Calculated properties

PET-OMAD-S (machine-learned potential) gives V2TaZrGe2 (P4mm, #99) a C11 of 193.2 GPa, a C12 of 196.4 GPa, a C13 of 101.0 GPa, a C33 of 315.9 GPa and a C44 of 81.19 GPa. SevenNet-0 (machine-learned potential) gives NiIn6 (P4/mmm) a C11 of 60.43 GPa, a C12 of 45.54 GPa, a C13 of 38.75 GPa, a C33 of 54.70 GPa and a C44 of -4.90 GPa. GGA-PBEsol predicts that ScFe2In (Fm-3m) has a C11 of 22.13 GPa, a C12 of -4.28 GPa, a C44 of 56.67 GPa, a Hill-averaged Poisson ratio of -0.552, a polycrystalline P-wave velocity of 2.512 km/s and a transverse elastic wave velocity in the polycrystal of 2.068 km/s. HSE06 predicts that InRh2Ta (Fm-3m, #225) (remark: doubtful: the cell is unstable against strain in DFT) has a C11 of 63.14 GPa, a C12 of 302.0 GPa and a C44 of 23.24 GPa. PET-OMat-S (machine-learned potential) predicts that Hf3Sb (Pm-3m, #221) has a C11 of 103.8 GPa, a C12 of 119.0 GPa and a C44 of 67.65 GPa. SevenNet-l3i5 (machine-learned potential) gives Sc2OSeF2 (R-3m, #166) a C11 of 116.4 GPa, a C12 of 121.9 GPa, a C13 of 79.78 GPa, a C33 of 133.9 GPa and a C44 of 39.37 GPa. SevenNet-l3i5 (machine-learned potential) gives Au2PdCuIn2 (P-4m2) a C11 of 81.19 GPa, a C12 of 90.89 GPa, a C13 of 75.66 GPa, a C33 of 109.1 GPa and a C44 of 23.91 GPa. HSE06 gives Mo2NiGa (F-43m) a C11 of 208.0 GPa, a C12 of 225.7 GPa and a C44 of 84.60 GPa. PET-MAD-S 1.6 (machine-learned potential) predicts that SnPtPdSc (F-43m, #216) has a C11 of 116.3 GPa, a C12 of 124.3 GPa and a C44 of 57.47 GPa. GGA-PBEsol predicts that Pd4Au (I4/mmm, #139) (remark: doubtful: the cell is unstable against strain in DFT) has a C11 of 183.0 GPa, a C12 of 206.9 GPa, a C13 of 181.4 GPa, a C33 of 236.9 GPa and a C44 of 81.41 GPa. GGA-PBEsol predicts that ScK2Cl5 (P4/mmm, #123) has a C11 of 26.28 GPa, a C12 of 2.27 GPa, a C13 of 4.18 GPa, a C33 of 63.01 GPa and a C44 of -2.86 GPa. GGA-PBEsol predicts that scandium aluminate (R-3c, #167) (remark: doubtful: the cell is unstable against strain in DFT) has a C11 of 85.81 GPa, a C12 of 517.0 GPa, a C13 of 91.88 GPa, a C33 of 316.7 GPa and a C44 of 104.0 GPa. r²SCAN predicts that YLa2Sc (P4/mmm, #123) (remark: doubtful: the cell is unstable against strain in DFT) has a C11 of 76.32 GPa, a C12 of -0.26 GPa, a C13 of 30.41 GPa, a C33 of 39.58 GPa and a C44 of 37.29 GPa. PET-MAD-S 1.6 (machine-learned potential) gives NaIF2 (P63/mmc, #194) (remark: doubtful: the cell is unstable against strain in DFT) a C11 of 35.79 GPa, a C12 of 11.91 GPa, a C13 of 18.43 GPa, a C33 of 69.10 GPa and a C44 of -13.35 GPa. MACE-MPA-0 (machine-learned potential) predicts that ZrYTe (P4/nmm, #129) has a C11 of 84.96 GPa, a C12 of 96.57 GPa, a C13 of 46.15 GPa, a C33 of 109.5 GPa and a C44 of 31.94 GPa. PET-MAD-S 1.6+D3(BJ) (machine-learned potential) gives ScFr3F6 (I4/m, #87) a C11 of 38.09 GPa, a C12 of 27.38 GPa, a C13 of 27.57 GPa, a C33 of 44.04 GPa and a C44 of -0.11 GPa. GGA-PBEsol gives MnRhPtAl (F-43m) (remark: doubtful: the cell is unstable against strain in DFT) a C11 of 169.7 GPa, a C12 of 226.6 GPa and a C44 of 117.6 GPa. optB88-vdW+U gives chromium diarsenide (P63/mmc, #194) a C11 of 81.80 GPa, a C12 of 107.7 GPa, a C13 of 53.86 GPa, a C33 of 259.3 GPa and a C44 of 49.69 GPa. SevenNet-l3i5 (machine-learned potential) predicts that Ni2CoGa (F-43m) (remark: doubtful: the cell is unstable against strain in DFT) has a C11 of 174.4 GPa, a C12 of 181.3 GPa and a C44 of 113.4 GPa. MACE-MPA-0 (machine-learned potential) predicts that LiCs2Sb (F-43m, #216) (remark: doubtful: the cell is unstable against strain in DFT) has a C11 of 27.12 GPa, a C12 of 11.72 GPa and a C44 of -25.55 GPa. PET-MAD-S 1.6 (machine-learned potential) gives Nb2MoCN2 (I4/mmm, #139) a C11 of 365.3 GPa, a C12 of 374.8 GPa, a C13 of 119.8 GPa, a C33 of 421.7 GPa and a C44 of 84.54 GPa. MACE-MPA-0 (machine-learned potential) gives P2O2S (P-3m1) (remark: doubtful: it relaxed to a cell whose proportions differ from the given one's by over 8%) a C11 of 49.56 GPa, a C12 of 39.07 GPa, a C13 of 26.20 GPa, a C33 of 58.22 GPa and a C44 of 20.94 GPa. BLYP+D3(BJ) predicts that HgNa2Cs2Sb2 (R-3m, #166) has a C11 of 18.59 GPa, a C12 of 6.90 GPa, a C13 of 8.46 GPa, a C33 of 27.73 GPa and a C44 of -6.31 GPa. PET-OMAD-S (machine-learned potential) predicts that B2Al3N3P2 (R3m, #160) has a C11 of 165.9 GPa, a C12 of 119.3 GPa, a C13 of 138.5 GPa, a C33 of 365.1 GPa and a C44 of 41.71 GPa. EAM (force field) predicts that TiAuAl (F-43m) has a C11 of 79.38 GPa, a C12 of 86.87 GPa and a C44 of -12.34 GPa. MACE-MPA-0 (machine-learned potential) gives Hf4V2CN (P-3m1) a C11 of 211.8 GPa, a C12 of 126.0 GPa, a C13 of 75.07 GPa, a C33 of 194.9 GPa and a C44 of -30.28 GPa. GGA-PBEsol predicts that Mo2Ta2GeSi (P4mm, #99) (remark: doubtful: the cell is unstable against strain in DFT) has a C11 of 214.5 GPa, a C12 of 306.9 GPa, a C13 of 132.1 GPa, a C33 of 449.7 GPa and a C44 of 70.48 GPa. SevenNet-0+D3(BJ) (machine-learned potential) gives Zn2OCl2 (P-3m1) a C11 of 95.83 GPa, a C12 of 95.67 GPa, a C13 of 19.51 GPa, a C33 of 49.46 GPa and a C44 of 12.70 GPa. PET-OMat-S (machine-learned potential) gives KInCl2 (R-3m) a C11 of 8.93 GPa, a C12 of 4.62 GPa, a C13 of 7.05 GPa, a C33 of 36.27 GPa and a C44 of -2.64 GPa. GGA-PBEsol gives ZnAlV6 (Pm-3, #200) (remark: doubtful: the cell is unstable against strain in DFT) a C11 of 218.2 GPa, a C12 of 157.7 GPa and a C44 of -408.6 GPa. PET-MAD-S 1.6 (machine-learned potential) predicts that potassium hexafluorotantalate (Fm-3m, #225) has a C11 of 47.51 GPa, a C12 of 0.99 GPa and a C44 of -2.38 GPa. PET-OMat-S (machine-learned potential) gives Au2Mo (Fd-3m, #227) (remark: doubtful: the cell is unstable against strain in DFT) a C11 of 223.8 GPa, a C12 of 113.7 GPa and a C44 of -3347 GPa.